At the r²SCAN on r²SCAN+rVV10 geometries level, reacted acetic acid (inserted into a surface Si-Si bond) on clean Si(111)-(2×2) adatom–rest-atom surface (surface concentration Γ = 0.65 nm⁻²) (remark: the real surface's full reconstruction is left out; other products may be lower) shows an adsorbate-induced vacuum level shift relative to the adsorbate-free surface of 0.05 eV.

At the r²SCAN on r²SCAN+rVV10 geometries level, intact adsorbed Mo(CO)6 on amorphous HfO2 with 6.7 OH per nm² (coverage 0.84 per nm²) (remark: one small patch, and a learned potential made the glass) shows an adsorbate-induced vacuum level shift relative to the adsorbate-free surface of -0.02 eV.

At the r²SCAN on r²SCAN+rVV10 geometries level, the adsorbed product of the step O-AlMe(OiPr)* + H2O → O-Al(OH)(OiPr)* + CH4 (earlier: AlMe2(OiPr) monomer binds at O-H and loses Me as CH4) on amorphous Ta2O5 with 4.7 OH per nm² (coverage 0.79 per nm²) (remark: one small patch, and a learned potential made the glass; the surface is metastable, as it has a lower form; the product may have lower forms) shows an adsorbate-induced vacuum level shift relative to the adsorbate-free surface of 0.59 eV.

At the r²SCAN on r²SCAN+rVV10 geometries level, the adsorbed product of the step O-H* + AlMe2(OiPr) → O-AlMe(OiPr)* + CH4 on hydroxylated hexagonal (wurtzite) ZnO(10-10) with terminal OH at 3.0, bridging OH at 3.0 and H₂O at 3.0 per nm² (surface concentration Γ = 0.75 nm⁻²) (remark: the product may have lower forms) shows an adsorbate-induced vacuum level shift relative to the adsorbate-free surface of 0.11 eV.

According to r²SCAN on r²SCAN+rVV10 geometries, reacted hexafluoroacetylacetone (enol) (split into C5HF6O2 (on Ga and N) and H (on N)) on clean GaN(10-10) surface (surface concentration Γ = 1.01 nm⁻²) (remark: other products may be lower) has an adsorbate-induced vacuum level shift relative to the adsorbate-free surface of 0.34 eV.

According to r²SCAN on r²SCAN+rVV10 geometries, reacted HBr (split into Br (on In) and H (on As)) on clean In₀.₅Ga₀.₅As(110) surface (surface concentration Γ = 0.69 nm⁻²) (remark: the alloy is an ordered stand-in; other products may be lower) has an adsorbate-induced vacuum level shift relative to the adsorbate-free surface of 0.34 eV.

At the r²SCAN on r²SCAN+rVV10 geometries level, intact adsorbed hexafluorobutadiene on bare, unpassivated (-111) surface of the monoclinic polymorph of ZrO₂ (surface concentration Γ = 0.75 nm⁻²) (remark: at best metastable, as a reacted form is lower) shows an adsorbate-induced vacuum level shift relative to the adsorbate-free surface of 0.26 eV.

According to r²SCAN on r²SCAN+rVV10 geometries, intact adsorbed BF3 on clean GaAs(110) surface (surface concentration Γ = 0.74 nm⁻²) has an adsorbate-induced vacuum level shift relative to the adsorbate-free surface of 0.39 eV.

At the r²SCAN on r²SCAN+rVV10 geometries level, intact adsorbed SiH2Cl2 on AlN(10-10), with one OH on each top Al and one H on each top N (coverage 1.08 per nm²) (remark: the surface is metastable, as it has a lower form) shows an adsorbate-induced vacuum level shift relative to the adsorbate-free surface of 0.83 eV.

According to r²SCAN on r²SCAN+rVV10 geometries, intact adsorbed H2O2 on amorphous InGaZnO4 with 6.9 OH per nm² (coverage 0.86 per nm²) (remark: one small patch, and a learned potential made the glass; the surface is metastable, as it has a lower form) has an adsorbate-induced vacuum level shift relative to the adsorbate-free surface of -0.05 eV.

At the r²SCAN on r²SCAN+rVV10 geometries level, reacted EtSH (split into C2H5S (on Y) and H (on O)) on surface-fluorinated bixbyite Y₂O₃(111) (3.1 F_br/nm²) (surface concentration Γ = 0.52 nm⁻²) (remark: other products may be lower) shows an adsorbate-induced vacuum level shift relative to the adsorbate-free surface of -0.07 eV.

According to r²SCAN on r²SCAN+rVV10 geometries, reacted NF3 (split into F2N (on Ge) and F (on Ge)) on Ge(100)-(2×1):H,OH with one of each on every dimer and all OH along the same edge of the row (surface concentration Γ = 0.78 nm⁻²) (remark: other products may be lower) has an adsorbate-induced vacuum level shift relative to the adsorbate-free surface of 0.35 eV.